DFT results

Crystal & Space group & Theory & Result \\
\hline
FePd$_3$S$_6$Tl$_2$ & P-3m1, #164 & r2SCAN meta-GGA & largest sphere-integrated spin magnetic moment 2.08 μ_B \\
PaSe$_6$Tl$_3$U$_2$ & C2/m, #12 & r2SCAN+rVV10 & largest sphere-integrated spin magnetic moment 2.61 μ_B \\
O$_9$Rh$_2$Sr$_3$ & R-3c, #167 & r2SCAN meta-GGA & largest sphere-integrated spin magnetic moment 1.01 μ_B; energy by which the best altermagnetic configuration is favored over the best non-altermagnetic one -63 meV per magnetic atom \\
BaMg$_2$MnTe$_4$ & Cmcm, #63 & r2SCAN+rVV10 & largest sphere-integrated spin magnetic moment 4.19 μ_B \\